Calculated properties

[r2SCAN meta-GGA] FeRh₂Pt₉ (No. 123): calculated band gap including spin-orbit coupling = 0.00 eV
[HSE06 hybrid DFT] Bi₂₄V₂O₄₁ (No. 16): calculated band gap including spin-orbit coupling = 2.48 eV
[HSE06 hybrid DFT] Sn₃Bi₂Sb₆ (No. 166): calculated band gap including spin-orbit coupling = 0.00 eV
[r2SCAN meta-GGA] RhPt₂B (No. 8): calculated band gap including spin-orbit coupling = 0.00 eV
[HSE06 hybrid DFT] La₆Ge₂Te₃Se (No. 12): calculated band gap including spin-orbit coupling = 0.00 eV
[r2SCAN meta-GGA] LaPt4CuGa2 (R-3m): calculated band gap including spin-orbit coupling = 0.00 eV
[r2SCAN meta-GGA] Mg₁₁Ir₄In₉ (No. 65): calculated band gap including spin-orbit coupling = 0.00 eV
[r2SCAN meta-GGA] ScHfPt4Ge2 (Amm2): calculated band gap including spin-orbit coupling = 0.00 eV
[r2SCAN meta-GGA] La9Sn3N2 (P-3m1): calculated band gap including spin-orbit coupling = 0.00 eV
[r²SCAN+rVV10] Tl₂BaPaSe₄ (No. 10): calculated band gap including spin-orbit coupling = 0.00 eV
[r2SCAN meta-GGA] WIr2Zn2 (Cmmm): calculated band gap including spin-orbit coupling = 0.00 eV
[r2SCAN meta-GGA] BaYAuSi3 (Fmmm): calculated band gap including spin-orbit coupling = 0.00 eV
[r2SCAN meta-GGA] Nb₄Ru₄Ir (No. 139): calculated band gap including spin-orbit coupling = 0.00 eV
[HSE06 hybrid DFT] BaZrPd₂Sb₂ (No. 164): calculated band gap including spin-orbit coupling = 0.00 eV
[HSE06 hybrid DFT] Ca₄Ti₄GeSi₃O₂₀ (No. 1): calculated band gap including spin-orbit coupling = 4.60 eV
[r2SCAN meta-GGA] Ti₃SnCN (No. 164): calculated band gap including spin-orbit coupling = 0.00 eV
[HSE06 hybrid DFT] Hf₂Rh₅P (No. 55): calculated band gap including spin-orbit coupling = 0.00 eV
[r2SCAN meta-GGA] Sc₂IrCuAl₄ (No. 38): calculated band gap including spin-orbit coupling = 0.00 eV
[r2SCAN meta-GGA] SrMgAuZn2 (Imm2): calculated band gap including spin-orbit coupling = 0.00 eV
[HSE06 hybrid DFT] Cu₂InSe₃ (No. 9): calculated band gap including spin-orbit coupling = 0.00 eV
[r2SCAN meta-GGA] Ca₂PtGa₃ (No. 8): calculated band gap including spin-orbit coupling = 0.00 eV
[HSE06 hybrid DFT] SrSnSb₂ (No. 140): calculated band gap including spin-orbit coupling = 0.00 eV
[HSE06 hybrid DFT] Nb2PdTe5 (C2/m): calculated band gap including spin-orbit coupling = 0.00 eV
[r2SCAN meta-GGA] La₄Cu₂Sn₅ (No. 12): calculated band gap including spin-orbit coupling = 0.00 eV
[r2SCAN meta-GGA] BaCaAu₃ (No. 63): calculated band gap including spin-orbit coupling = 0.00 eV
[HSE06 hybrid DFT] PtAuInTe₃ (No. 63): calculated band gap including spin-orbit coupling = 0.00 eV
[r²SCAN+rVV10] CaSnSe₂F (No. 129): calculated band gap including spin-orbit coupling = 0.00 eV
[r2SCAN meta-GGA] Hf2NiPt5 (Pbam): calculated band gap including spin-orbit coupling = 0.00 eV
[r2SCAN meta-GGA] Ta₂VMo (No. 123): calculated band gap including spin-orbit coupling = 0.00 eV
[r2SCAN meta-GGA] BaAu2Si2 (P4/nmm): calculated band gap including spin-orbit coupling = 0.00 eV
[r2SCAN meta-GGA] Ca₄PtIn (No. 15): calculated band gap including spin-orbit coupling = 0.00 eV
[r2SCAN meta-GGA] Mg₂PtIn₈ (No. 123): calculated band gap including spin-orbit coupling = 0.00 eV